Within SOGGA11, Ti3TaIn2 (space group P4/mmm) (10 GPa) is found to have a lowest optical phonon at the zone centre (negative if imaginary) of 99.34 cm⁻¹.
HgTe (space group F-43m) (uniaxial [111] strain of +2%, laterally clamped) was studied in rev-vdW-DF2, where its lowest optical phonon at the zone centre (negative if imaginary) equals 97.92 cm⁻¹.
Within MACE-MPA-0 (machine-learned potential), NbZn2 (space group P6/mmm) is found to have a lowest optical phonon at the zone centre (negative if imaginary) of 103.0 cm⁻¹.
Within PET-OMat-S (machine-learned potential), CaAlYZn (space group P4mm) is found to have a lowest optical phonon at the zone centre (negative if imaginary) of 116.4 cm⁻¹.
ZrRhPdAg (space group Pmmm) was studied in r2SCAN, where its lowest optical phonon at the zone centre (negative if imaginary) equals 122.1 cm⁻¹.
Within PET-OMat-S (machine-learned potential), Zn2GeS4 (space group I-42m) is found to have a lowest optical phonon at the zone centre (negative if imaginary) of 95.75 cm⁻¹.
Within PET-OMat-S (machine-learned potential), Rb2VI3F (space group Immm) (at the lattice parameters of K2VI3F) is found to have a lowest optical phonon at the zone centre (negative if imaginary) of 28.69 cm⁻¹.
WHfMo2S8 (space group P-6m2) was studied in HSE06+D3(BJ), where its lowest optical phonon at the zone centre (negative if imaginary) equals 20.19 cm⁻¹.